DFT results

crystal	symmetry	system	functional	remark	result
Ta3In	P4/mmm	-	r²SCAN	-	density of states within about 0.2 eV of the Fermi energy 0.528 states/eV per atom; average electron speed at the Fermi level 4.021 10⁵ m/s
Ti6TaCo5 (001)	Immm	18.9 Å film	GGA-PBEsol	-	density of states within about 0.2 eV of the Fermi energy 1.009 states/eV per atom; spin polarisation of the electronic states near the Fermi level 1.26 %; max. atomic spin moment ms 0.232 μB
Rb2NaMnF6	-	(100) film, about 12 Å thick, with Br for the outermost F	r²SCAN	-	density of states within about 0.2 eV of the Fermi energy 0.071 states/eV per atom; spin polarisation of the electronic states near the Fermi level 62.63 %; max. atomic spin moment ms 4.137 μB
CuIn (10-10)	P6/mmm	6.1 Å film	GGA-PBEsol	doubtful	density of states within about 0.2 eV of the Fermi energy 0.449 states/eV per atom
TaMn4Al3 (110)	P4/mmm	6.3 Å film	r2SCAN+rVV10	doubtful	density of states within about 0.2 eV of the Fermi energy 0.662 states/eV per atom; spin polarisation of the electronic states near the Fermi level -43.24 %
In2GaTe2Se (100)	Imm2	4.2 Å film	r²SCAN	doubtful	density of states within about 0.2 eV of the Fermi energy 0.430 states/eV per atom
Ca3Mg3In2Ga	P-62m	(10-10) surface, 20.6 Å film	r2SCAN+D3(BJ)-ATM	doubtful	density of states within about 0.2 eV of the Fermi energy 0.534 states/eV per atom
MnFe4PtNi2 (010)	Cm	4.1 Å film	LDA	-	density of states within about 0.2 eV of the Fermi energy 1.067 states/eV per atom; spin polarisation of the electronic states near the Fermi level -42.14 %; max. atomic spin moment ms 4.095 μB